DFT results

When Ca substituting for Gd in Gd2SnS5 (Pbam) (1 in 8) is calculated with r2SCAN, the substitution energy E_sub is 1.61 eV. We ran rSCAN on the point defect Ga_Ge in hexagonal GeSi2 (P6_3/mmc, No. 194) (1-in-12 replacement) (remark: doubtful: it includes the strain energy of another functional's geometry) and found that its substitution energy E_sub is 0.19 eV. We ran N12 on Zr substituting for Ti (next to 8 Ti and 4 Zn) in Ti4AuZn (P4/mmm) (1 in 16) and found that its substitution energy E_sub is 0.13 eV. When the point defect Mg_Sc in orthorhombic ScGaAlN3 (Cmc2_1, No. 36) (1-in-4 replacement) is calculated with r2SCAN, the substitution energy E_sub is 3.60 eV.